ZrCu$_{2}$Tl$_{2}$Se$_{4}$ (space group No. 12) (under biaxial strain of +1% in the (001) plane) was studied in r²SCAN, where its strain energy E$_{s}$ equals 1.133 meV atom⁻¹ and its avg. in-plane stress (+ = tension) equals 0.834 GPa.